Computed values

Formula, Space group, Case, Theory, Remark, Result
Ti2V2GaS8, No. 44, "(1 1 0) face, d_slab = 14.5 Å", HISS, -, largest single-site spin moment (m_max) 2.292 μB
RbVBr3, P63/mmc, "(10-10) surface, 19.0 Å film", DFT (PBEsol), -, largest single-site spin moment (m_max) 2.469 μB
PrSF, No. 129, "(1 0 0) face, d_slab = 3.9 Å", PBEsol+SOC, -, largest single-site spin moment (m_max) 1.880 μB; largest single-atom μ_orb (magnitude) 1.515 μB
TlTaF6, Fm-3m, "Zr substituting for Ta, 1 in 4", DSH, -, largest single-site spin moment (m_max) 0.436 μB
TiGaF5, No. 15, "Sc_Ti, substituted fraction x = 1/4", DFT (PBEsol), "doubtful: differences from other cells or methods may come from unequal k-meshes, smearings or other settings", largest single-site spin moment (m_max) 0.209 μB
Mg2CdZn4O7, Cm, "neutral Mg vacancy (site 1 of 2), 28-atom cell", r2SCAN meta-GGA, -, largest single-site spin moment (m_max) 0.442 μB
LiGdS2, No. 166, -, B3LYP, -, largest single-site spin moment (m_max) 6.852 μB
VNbO4, No. 51, -, r2SCAN meta-GGA, -, largest single-site spin moment (m_max) 1.398 μB
GdFeO3-type YVO3, -, "(0 0 1) face, d_slab = 10.4 Å", HSE12s, -, largest single-site spin moment (m_max) 1.659 μB
Sr4RuFe3O12, No. 123, -, HSE06 hybrid DFT, -, largest single-site spin moment (m_max) 4.048 μB
wolframite nickel tungsten oxide, -, "(0 1 0) face, d_slab = 11.2 Å", r2SCAN+rVV10, not the ground state, largest single-site spin moment (m_max) 1.686 μB
KCrTe2, No. 166, -, HSE06 hybrid DFT, -, largest single-site spin moment (m_max) 3.411 μB
AgMnSe2, No. 160, "(11-20) face, d_slab = 3.7 Å", HSE06 hybrid DFT, not the ground state, largest single-site spin moment (m_max) 4.008 μB
rutile germanium(IV) oxide, -, "Ru_Ge, substituted fraction x = 1/8", HSE06 hybrid DFT, doubtful: two programs disagree under PBEsol, largest single-site spin moment (m_max) 1.300 μB
spinel manganese(IV) oxide, -, "(0 0 1) face, d_slab = 6.0 Å", DFT (PBEsol), not the ground state, largest single-site spin moment (m_max) 2.552 μB
FeBi2F8, No. 12, "(0 1 0) face, d_slab = 3.7 Å", DFT (PBEsol), -, largest single-site spin moment (m_max) 3.382 μB